Computed values

LiTeO2Br (P21/m) / r²SCAN+rVV10 / energy above hull: 0.0 meV/atom / cohesive energy: 3.64 eV/atom / density: 4.80 g/cm³ / formation energy with spin-orbit coupling: -1.366 eV/atom
monoclinic CuMg<sub>2</sub>O<sub>3</sub> (C2/m, No. 12) / r²SCAN shifted to the HSE06 gap / refractive index at 589 nm (at 37° from c): 1.78 / refractive index at 589 nm (at 24° from a): 1.95 / refractive index at 589 nm (along b): 2.45